Computed values

monoclinic AgInSn in C2/m
functional: DFT (PBEsol)
avg. NN distance at the Ag site (7 neighbors): 2.842 Å

monoclinic AuAg in P2_1/m
functional: DFT (PBEsol)
avg. NN distance at the Ag site (7 neighbors): 2.867 Å